First-principles data

crystal; symmetry; case; theory; WF [eV]; expt.
NbRh2Cu; P4/mmm; (111) surface, ending in NbRh2Cu over NbRh2Cu; DFT (r2SCAN); 5.01; -
Y₃Mg₃PdGa₂(101̄0); P6̄2m; Ga-terminated, with Y beneath; DFT (r2SCAN); 3.73; -
Mn₅Ge₃(101̄0); P6₃/mcm; Ge-terminated, with Mn beneath; DFT (r2SCAN); 4.76; -
orthorhombic dichromium boride(1 1 1); -; Cr-terminated, with 2 Cr beneath; DFT (r2SCAN); 3.81; Cr2B (Fddd): work function = 2.46 eV (extrapolated to 0 K from linear high-temperature dependence)
BaYCoMnO₅(0 1 0); Pm; BaYO₂-terminated, with CoMnO₃ beneath; DFT (r2SCAN); 1.65; -
cubic inverse Heusler Mn₂RhGa(1 1 0); -; Mn₂RhGa-terminated, with Mn₂RhGa beneath; DFT (r2SCAN); 4.56; -
PbYb₂S₄(0 0 1); Pnma; Pb-terminated, with S, S and 2 Yb beneath; r²SCAN+rVV10; 3.39; -
Sc₆Ru₅Si(0 1 0); Cmmm; Sc₂Ru₂-terminated, with Sc₂Ru₂ beneath; DFT (r2SCAN); 4.08; -